1. tausonite (strontium titanium oxide), Mg-on-Sr substitution, with the pure elements as reservoirs: rev-vdW-DF2 with HSE06 band edges (remark: not checked against measurements) formation energy with the Fermi level at midgap 2.44 eV, equilibrium charge state for a mid-gap Fermi level 0.00 e
2. 1T-HfS2 (space group P-3m1), interstitial P, with the pure elements as reservoirs: rev-vdW-DF2 with HSE06 band edges (remark: a lower state may be missing; the guest may have taken a host atom's site; not checked against measurements) formation energy with the Fermi level at midgap 0.98 eV, equilibrium charge state for a mid-gap Fermi level 3 e